DFT results

| Crystal | Symmetry | Case | Theory | Remark | Result |
|---|---|---|---|---|---|
| C4TaTi2V | C2/m, No. 12 | - | GGA-PBE | - | density of states within about 0.2 eV of the Fermi energy 0.364 states/eV per atom |
| B2 RuNb | Pm-3m | - | GGA-PBE | - | density of states within about 0.2 eV of the Fermi energy 1.630 states/eV per atom; average band velocity magnitude at EF 3.266 10⁵ m/s |
| GeNi6Si2 | P-6, No. 174 | under 5 GPa pressure | LDA | - | density of states within about 0.2 eV of the Fermi energy 0.312 states/eV per atom |
| CNbTa | P3m1, No. 156 | +0.75% isotropic strain within the (0001) plane | GGA-PBEsol | - | density of states within about 0.2 eV of the Fermi energy 0.316 states/eV per atom; ΔE vs. the undeformed cell 2.498 meV atom⁻¹; average in-plane normal stress (+ tensile, − compressive) 3.974 GPa |
| Fe2Co4InAl | R-3m | +3.6% biaxial strain in the (0001) plane, other dimensions held | r2SCAN+rVV10 | doubtful | density of states within about 0.2 eV of the Fermi energy 0.539 states/eV per atom; spin polarization near EF -34.75 % |
| CrB-type calcium monosilicide | - | - | GGA-PBE | - | density of states within about 0.2 eV of the Fermi energy 0.458 states/eV per atom |
| C2HfTa | R-3m, No. 166 | - | r²SCAN | - | density of states within about 0.2 eV of the Fermi energy 0.262 states/eV per atom; average band velocity magnitude at EF 7.917 10⁵ m/s |
| Cl4CuI2Sr2 | I4/mmm, No. 139 | under 3 GPa pressure | r²SCAN | - | density of states within about 0.2 eV of the Fermi energy 0.240 states/eV per atom |
| NbReS2Se2 | P-6m2 | +2% uniaxial strain along [1-100] | SCAN | - | density of states within about 0.2 eV of the Fermi energy 0.645 states/eV per atom |
| MoReSe4 | - | 2D form, uniaxial Δa/a0 = +2.25%, with a the shortest lattice vector | r²SCAN | - | density of states within about 0.2 eV of the Fermi energy 0.543 states/eV per atom |
| Cu6NiPt | P4/mmm, No. 123 | +4.5% isotropic strain within the (001) plane | rSCAN | - | density of states within about 0.2 eV of the Fermi energy 0.435 states/eV per atom |
| HfPtSe2Te2 | P2/m, No. 10 | under 6 GPa pressure | GGA-PBE | - | density of states within about 0.2 eV of the Fermi energy 0.292 states/eV per atom |